First-principles data

TM run on Ir4Sc5Mg in P4/mmm, tetragonal, (1 1 0) face, t_film = 6.6 Å finished: work function = 3.95 eV
PBEsol run on V3Zr2Hf3N8 in R3m, rhombohedral, O at the N position (site 5 of 8), with 12.5% oxygen (remark: doubtful) finished: net spin moment of the cell = 0.770 μB, largest spin moment on one atom = 0.837 μB